Relaxed structures from a DFT study of interstitial O near the interface of Al2O3 on 4H-SiC(0001)

They can include metastable forms and reference structures, such as a clean host or a free molecule. Learned potentials proposed many of the starting structures, and made any amorphous part.

A periodic cell (Al100C150H8O163Si150, charge -2), relaxed in HSE06:
571
Lattice="10.6706 11.0892 0 -11.5242 11.0892 0 0.2194 0.2714 24.2736" pbc="T T T"
C 7.733 11.875 0.122
C -0.768 3.095 0.206
C -3.787 3.747 0.217
C -4.618 6.659 0.236
C 0.427 8.19 0.228
C -5.52 9.625 0.189
C 5.574 9.636 0.233
C -3.351 11.876 0.157
C -4.212 14.819 0.237
C -7.247 15.532 0.157
C 3.857 15.543 0.206
C -5.071 17.753 0.172
C -0.014 19.302 0.2
C 0.04 0.082 0.282
C 2.216 2.339 0.347
C -7.682 7.52 0.3
C 3.44 7.567 0.331
C -2.418 8.92 0.263
C -8.52 10.479 0.272
C 2.601 10.53 0.322
C -0.419 11.228 0.283
C -6.354 12.605 0.323
C -1.205 14.18 0.268
C -2.879 19.991 0.265
C 1.297 5.252 0.369
C -1.644 5.98 0.434
C 4.744 12.621 0.356
C 1.79 13.451 0.392
C 0.848 16.336 0.379
C -2.079 17.072 0.433
Si -2.49 2.517 0.776
Si -6.364 6.2 0.787
Si 4.728 6.202 0.75
Si -4.206 8.406 0.796
Si 6.865 8.403 0.792
Si 0.858 9.925 0.816
Si -5.043 11.355 0.807
Si 6.047 11.351 0.824
Si -2.921 13.601 0.819
Si -5.925 14.361 0.84
Si 0.456 1.842 0.855
Si -3.37 5.448 0.907
Si 1.704 7.028 0.865
Si -7.185 9.214 0.91
Si -10.237 9.898 0.881
Si -2.106 10.687 0.9
Si 8.982 10.673 0.854
Si 0.031 12.944 0.908
Si 5.181 14.368 0.864
Si -3.815 16.544 0.874
Si 1.256 18.114 0.87
Si 2.636 4.059 0.979
Si -0.386 4.746 1.047
Si -1.186 7.699 0.997
Si 3.911 9.249 0.957
Si -8.041 12.164 0.977
Si 3.059 12.192 1.029
Si 2.202 15.163 1.016
Si -1.63 18.791 0.988
Si -0.834 15.839 1.07
C -2.499 2.524 2.719
C -6.367 6.234 2.723
C 4.726 6.232 2.701
C -4.197 8.442 2.721
C 6.893 8.434 2.722
C 0.899 9.947 2.745
C -5.065 11.387 2.734
C 6.037 11.396 2.747
C -2.93 13.611 2.746
C 0.486 1.803 2.761
C 2.613 4.028 2.835
C -3.369 5.475 2.795
C 1.754 6.98 2.775
C -7.215 9.21 2.786
C 3.885 9.233 2.826
C -10.191 9.926 2.777
C -2.089 10.667 2.789
C 9.012 10.666 2.756
C -8.06 12.15 2.825
C 0.062 12.906 2.802
C -5.931 14.362 2.752
C 5.174 14.37 2.77
C -3.806 16.567 2.777
C 1.311 18.064 2.782
C -1.653 18.799 2.847
C -0.381 4.746 2.881
C -1.222 7.71 2.852
C 3.043 12.172 2.867
C 2.184 15.129 2.865
C -0.815 15.84 2.901
Si -1.233 1.303 3.383
Si 0.908 3.511 3.446
Si -2.102 4.236 3.425
Si -5.083 5.004 3.397
Si 3.042 5.764 3.406
Si -2.941 7.208 3.409
Si -5.917 7.955 3.363
Si 5.173 7.957 3.364
Si -8.919 8.696 3.413
Si 2.176 8.711 3.404
Si -0.799 9.448 3.416
Si -3.792 10.165 3.388
Si 7.306 10.161 3.378
Si -6.761 10.916 3.413
Si 4.341 10.93 3.439
Si -9.776 11.649 3.409
Si 1.323 11.656 3.424
Si -1.659 12.396 3.407
Si -4.641 13.119 3.366
Si 6.464 13.124 3.37
Si -7.62 13.883 3.427
Si -2.541 15.331 3.431
Si -5.517 16.092 3.379
Si 2.611 16.86 3.424
Si -3.377 18.295 3.405
Si -1.234 20.532 3.415
Si 0.062 6.484 3.454
Si 3.481 13.896 3.454
Si 0.477 14.612 3.474
Si -0.377 17.575 3.467
C -1.232 1.303 5.289
C 0.909 3.509 5.326
C -2.093 4.247 5.314
C -5.081 5.003 5.295
C 3.04 5.744 5.303
C 0.056 6.473 5.331
C -2.943 7.213 5.301
C -5.924 7.953 5.274
C 5.17 7.95 5.276
C -8.914 8.691 5.308
C 2.178 8.695 5.303
C -0.799 9.442 5.306
C -3.794 10.164 5.287
C 7.305 10.164 5.282
C -6.777 10.91 5.301
C 4.324 10.919 5.321
C -9.771 11.646 5.301
C 1.328 11.648 5.315
C -1.657 12.394 5.306
C -4.648 13.122 5.276
C 6.453 13.126 5.281
C -7.628 13.869 5.312
C 3.471 13.879 5.335
C 0.481 14.606 5.349
C -2.525 15.339 5.32
C -5.509 16.089 5.283
C 2.612 16.84 5.319
C -0.374 17.567 5.344
C -3.372 18.3 5.301
C -1.231 20.53 5.306
Si 0.475 1.784 5.929
Si 2.616 4.015 5.929
Si -0.379 4.743 5.935
Si -3.371 5.489 5.922
Si -6.351 6.237 5.928
Si 4.745 6.233 5.919
Si 1.761 6.969 5.937
Si -1.232 7.713 5.921
Si -4.223 8.444 5.918
Si 6.872 8.443 5.916
Si -7.203 9.183 5.921
Si 3.892 9.185 5.919
Si 0.905 9.923 5.934
Si -2.087 10.666 5.917
Si 9.007 10.667 5.916
Si -5.07 11.397 5.911
Si 6.032 11.4 5.918
Si -8.061 12.141 5.918
Si 3.038 12.146 5.934
Si 0.05 12.876 5.942
Si -2.95 13.615 5.926
Si 8.151 13.614 5.923
Si -5.916 14.363 5.912
Si 5.184 14.367 5.926
Si 2.188 15.111 5.949
Si -0.812 15.837 5.948
Si -3.803 16.579 5.923
Si -1.665 18.803 5.929
Si 0.476 21.01 5.929
Si 1.331 18.06 5.952
C 0.479 1.779 7.814
C 2.616 4.007 7.816
C -0.379 4.739 7.818
C -3.362 5.492 7.803
C 4.745 6.228 7.808
C 1.759 6.955 7.822
C -1.233 7.711 7.798
C -4.226 8.442 7.804
C 6.869 8.443 7.803
C -7.207 9.181 7.816
C 3.887 9.182 7.816
C 0.909 9.911 7.816
C -2.089 10.664 7.802
C 9.005 10.665 7.803
C -5.077 11.392 7.795
C 6.02 11.394 7.802
C -8.061 12.138 7.801
C 3.036 12.142 7.816
C 0.055 12.871 7.825
C -2.953 13.614 7.814
C 8.145 13.613 7.812
C -5.913 14.364 7.801
C 5.185 14.366 7.812
C 2.187 15.102 7.834
C -0.81 15.832 7.831
C -3.792 16.581 7.806
C 4.32 17.321 7.817
C 1.329 18.047 7.837
C -1.664 18.802 7.807
C 0.48 20.999 7.813
Si -0.815 3.006 8.429
Si -1.657 5.99 8.436
Si 3.464 7.456 8.448
Si 0.473 8.183 8.443
Si -2.519 8.936 8.432
Si 8.573 8.937 8.438
Si -8.489 10.418 8.446
Si -0.373 11.136 8.436
Si -3.382 11.883 8.434
Si 7.713 11.885 8.439
Si -6.348 12.634 8.415
Si 4.749 12.636 8.426
Si -9.333 13.369 8.438
Si -1.242 14.097 8.435
Si -7.197 15.59 8.433
Si 3.9 15.594 8.445
Si -2.09 17.082 8.448
Si -5.07 17.806 8.447
Si -0.803 22.225 8.435
Si 1.329 5.228 8.453
Si -4.639 6.716 8.451
Si -5.499 9.671 8.453
Si 5.595 9.669 8.454
Si 2.609 10.419 8.455
Si 1.765 13.373 8.454
Si -4.213 14.871 8.454
Si 6.887 14.872 8.455
Si 0.897 16.321 8.47
Si 3.037 18.547 8.457
Si 0.041 19.275 8.455
C -0.829 2.986 10.306
C -1.642 6.001 10.306
C -4.635 6.71 10.331
C 3.452 7.447 10.341
C 0.479 8.166 10.329
C -2.523 8.938 10.307
C 8.565 8.94 10.314
C -8.49 10.426 10.345
C -0.366 11.117 10.318
C -3.401 11.872 10.326
C 7.689 11.875 10.332
C -6.348 12.642 10.284
C 4.747 12.647 10.297
C -9.327 13.37 10.345
C -1.253 14.077 10.311
C -7.195 15.578 10.327
C 3.899 15.585 10.338
C -2.075 17.095 10.321
C -5.068 17.798 10.326
C 0.046 19.259 10.349
C -0.799 22.207 10.32
C 1.325 5.204 10.358
C -5.505 9.664 10.355
C 5.584 9.661 10.355
C 2.607 10.427 10.36
C 1.772 13.375 10.362
C -4.202 14.887 10.37
C 6.894 14.891 10.369
C 0.892 16.299 10.378
C 3.026 18.542 10.353
Si 0.473 1.765 10.894
Si 2.627 4.002 10.936
Si -0.415 4.723 10.933
Si 4.758 6.223 10.934
Si -1.24 7.721 10.947
Si -2.095 10.653 10.901
Si 8.992 10.655 10.903
Si -8.037 12.152 10.94
Si 0.047 12.852 10.899
Si -2.965 13.591 10.892
Si 8.126 13.595 10.896
Si -5.901 14.353 10.915
Si 5.194 14.36 10.92
Si 4.335 17.318 10.943
Si -3.315 5.549 11.024
Si 1.747 6.925 10.953
Si -4.221 8.426 10.989
Si 6.865 8.423 10.992
Si -7.212 9.179 10.95
Si 3.879 9.168 10.95
Si 0.906 9.875 10.957
Si -5.114 11.393 10.966
Si 5.973 11.387 10.976
Si 3.062 12.157 10.962
Si 2.197 15.098 10.951
Si -0.852 15.813 10.951
Si -3.753 16.639 11.03
Si 1.319 18.02 10.967
Si -1.679 18.817 10.968
Si 0.482 20.974 10.96
H 0.5 1.724 12.368
H 4.731 6.194 12.423
H 0.072 12.806 12.372
H 4.312 17.293 12.432
O -0.544 4.637 12.512
O -2.011 10.711 12.533
O 9.047 10.72 12.538
O -0.995 15.719 12.53
O 2.794 3.992 12.613
O -3.12 5.722 12.646
O 1.812 6.879 12.601
O -1.349 7.879 12.598
O -4.181 8.294 12.585
O 6.887 8.288 12.588
O -7.293 9.285 12.59
O 3.778 9.256 12.596
O 0.885 9.655 12.597
O 5.745 11.441 12.605
O -5.321 11.477 12.603
O -7.891 12.234 12.614
O 3.209 12.245 12.64
O -3.071 13.503 12.55
O 8.007 13.526 12.556
O -5.907 14.25 12.584
O 5.184 14.282 12.591
O 2.354 15.104 12.632
O -3.582 16.819 12.649
O 1.388 17.973 12.625
O -1.804 18.985 12.619
O 0.483 20.779 12.6
Al -2.99 7.411 13.541
Al -6.835 10.836 13.481
Al 4.241 10.817 13.47
Al -7.485 13.939 13.53
Al 3.606 13.992 13.56
Al -3.473 18.478 13.569
Al -1.729 4.051 13.664
Al 1.998 8.422 13.682
Al -0.914 9.382 13.692
Al -4.611 13.358 13.71
Al -2.16 15.09 13.687
Al 1.543 19.548 13.685
Al -1.447 20.488 13.72
Al -1.94 12.063 13.766
Al 9.114 12.104 13.756
Al 6.464 13.436 13.756
Al 2.571 5.327 13.954
Al 2.107 16.466 13.959
O -0.774 2.572 14.139
O -1.176 13.629 14.143
O -0.608 11.053 14.422
O 10.417 11.066 14.43
O -3.356 3.754 14.573
O -2.39 8.866 14.608
O -8.39 10.064 14.59
O 2.721 10.082 14.596
O -3.554 12.046 14.59
O 7.514 12.108 14.599
O -6.407 12.925 14.604
O -3.792 14.787 14.557
O -2.9 19.942 14.636
O 3.952 4.291 14.716
O 2.862 6.987 14.695
O 4.716 13.063 14.651
O 3.486 15.455 14.743
O 2.415 18.126 14.729
O 0.483 8.709 14.777
O 0.01 19.855 14.767
O 1.268 4.452 14.929
Al -10.053 10.937 14.858
Al 1.101 10.981 14.899
O -9.539 12.649 14.875
O 1.601 12.697 14.901
O -1.324 5.185 15.041
O 0.823 15.584 14.969
Al 0.697 2.706 15.077
O -5.944 10.392 15.116
O 5.116 10.54 15.148
Al 0.287 13.826 15.087
O -1.773 16.204 15.077
O -3.464 6.784 15.218
O -3.907 17.829 15.244
Al -3.13 5.109 15.71
Al -3.597 16.142 15.731
Al -4.407 11.104 15.761
Al 6.685 11.182 15.797
Al 0.164 5.427 15.941
Al -7.286 9.535 16.041
Al -0.316 16.512 16
Al 3.839 9.573 16.062
Al -2.93 8.323 16.217
Al -6.778 12.379 16.238
Al 4.305 12.399 16.241
Al -3.448 19.414 16.265
Al -7.055 15.374 16.404
Al 3.986 15.415 16.435
Al 2.924 7.104 16.465
Al 2.369 18.191 16.49
O -0.158 2.287 16.646
O 1.019 6.809 16.588
O 4.606 7.984 16.595
Al 0.392 8.524 16.616
O -10.536 10.588 16.619
O 0.605 10.605 16.631
O 0.495 17.94 16.591
Al -0.102 19.666 16.611
O -0.542 13.43 16.659
O -5.275 15.336 16.724
O -6.593 7.935 16.813
O -8.813 8.815 16.836
O 5.769 15.42 16.758
O 2.343 8.814 16.853
O -3.734 9.934 16.874
O 7.369 10.016 16.895
O -5.116 12.383 16.871
O 5.96 12.454 16.903
O -7.618 11.033 17.006
O -1.383 8.363 17.141
O 3.467 11.058 17.07
O -7.473 13.764 17.127
O 3.587 13.792 17.142
O -1.858 19.541 17.148
O 3.277 5.422 17.184
O -2.237 4.99 17.31
O -2.689 16.098 17.338
O 2.782 16.563 17.273
O 0.345 4.596 17.546
Al 0.242 0.855 17.575
Al -0.183 11.963 17.565
Al -1.063 3.494 17.747
O -3.822 7.368 17.692
Al -4.643 13.931 17.695
Al 6.422 14.013 17.697
O -0.103 15.752 17.652
O -4.327 18.521 17.731
Al -9.174 10.364 17.834
Al -1.494 14.601 17.788
Al 1.912 10.351 17.899
O -2.964 13.605 18.073
O 8.098 13.653 18.083
Al -5.477 7.721 18.183
Al 5.399 7.706 18.234
Al 1.892 5.026 18.315
Al -2.483 6.397 18.356
O -9.666 12.08 18.363
O 1.409 12.094 18.416
Al 1.429 16.184 18.444
Al -3.014 17.497 18.4
O -1.438 11.139 18.488
O 0.622 8.898 18.567
O 9.672 11.195 18.584
Al -8.247 13.107 18.581
Al 2.823 13.135 18.597
O 0.119 20.092 18.641
Al -3.961 10.237 18.661
Al 7.072 10.285 18.677
O 5.501 9.518 18.823
O -5.552 9.414 18.872
Al -1.157 8.944 19.013
Al -1.678 20.102 18.98
O 3.74 7.61 19.063
O 2.358 3.451 19.162
O 1.922 14.578 19.219
O -0.49 2.614 19.283
O -8.385 9.897 19.313
O -0.884 13.654 19.26
O -1.281 7.128 19.394
Al 2.053 8.078 19.446
O 2.627 9.881 19.447
Al -2.322 12.433 19.411
Al 8.713 12.507 19.42
O -5.302 14.407 19.356
O 5.725 14.52 19.354
O -1.808 18.298 19.419
O 1.601 6.24 19.535
O 5.55 6.24 19.504
O -5.762 6.425 19.52
O -4.147 11.813 19.539
O -6.916 12.195 19.482
O 4.137 12.233 19.536
O -2.917 9.209 19.578
O 8.156 9.317 19.624
O 6.916 11.892 19.565
Al -6.788 10.396 19.662
Al 4.247 10.415 19.656
O 1.249 17.472 19.688
O -2.998 5.464 19.776
O -3.321 16.443 19.811
Al 1.324 19.476 19.854
Al -4.65 5.081 19.961
Al -4.981 16.031 20.009
Al 0.992 2.867 20.164
Al 0.572 13.861 20.181
Al 5.511 13.106 20.443
Al -5.53 13.014 20.458
Al 4.221 6.878 20.66
O -7.773 8.075 20.663
Al -1.663 6.261 20.928
O -0.898 9.503 20.887
Al -2.138 17.35 20.946
O -1.37 20.719 21.007
Al -6.679 6.868 21.066
O -1.808 12.038 21.13
O -10.03 12.452 21.062
O 1.173 12.451 21.116
O 0.713 4.231 21.204
O 2.499 7.779 21.228
O 9.132 12.152 21.219
O 0.259 15.236 21.227
Al 1.58 5.992 21.385
Al -2.59 9.143 21.375
Al 8.405 9.149 21.427
O 4.319 10.1 21.386
O -6.592 10.273 21.429
Al 1.057 16.883 21.44
O 3.456 5.403 21.474
Al 10.697 11.307 21.492
O 0.92 20.214 21.52
Al -0.155 11.121 21.587
O -7.058 13.584 21.607
O 4.044 13.683 21.627
O 2.991 16.551 21.626
O -0.089 6.88 21.729
O -2.824 7.364 21.72
O 5.491 7.727 21.73
O -0.528 17.94 21.716
O -3.365 18.439 21.686
O -4.666 5.115 21.8
O -4.209 13.339 21.792
O 6.777 13.4 21.798
O -5.057 16.078 21.827
O -5.382 7.847 21.865
O -1.839 4.693 22.023
O -3.812 10.315 21.98
O 7.087 10.258 21.997
Al -8.089 9.315 22.059
Al 2.768 9.401 22.12
O 1.087 9.835 22.064
Al -8.526 12.53 22.119
O -2.253 15.755 22.072
Al 2.638 12.593 22.159
Al 7.743 11.928 22.379
Al -3.092 11.955 22.396
Al -3.422 3.929 22.519
Al -0.056 8.519 22.543
Al -5.341 9.579 22.493
Al -7.536 15.167 22.55
Al -4.811 17.801 22.473
Al -0.49 19.643 22.496
Al -4.219 6.76 22.579
Al 5.488 9.409 22.559
Al -3.82 14.967 22.553
Al 3.555 15.177 22.644
Al -0.205 4.283 22.725
Al -0.671 15.27 22.77
O -8.33 10.962 23.046
O -1.739 9.152 23.135
O 2.938 11.13 23.144
O -11.159 11.352 23.145
O -2.24 20.193 23.136
O 2.635 2.822 23.169
O 1.26 5.331 23.224
O -7.57 8.065 23.166
O -0.475 11.736 23.186
O 2.215 13.954 23.217
O 0.779 16.37 23.243
O 3.734 8.503 23.307
H -6.156 12.871 23.503
H 4.928 12.884 23.537
H -1.38 6.304 23.62
H -1.791 17.384 23.62
